* ZrO2(001) (monoclinic, hydroxylated, 7.5 bridging OH/nm²), band of the O-H stretch of OH bonded to two Zr (3 modes per cell) at the reacting site before the step O-H* + MoO2Cl2 → O-MoO2Cl* + HCl, 1.1 nm² supercell: rev-vdW-DF2 mean length of the bonds involved in the stretch 0.972 Å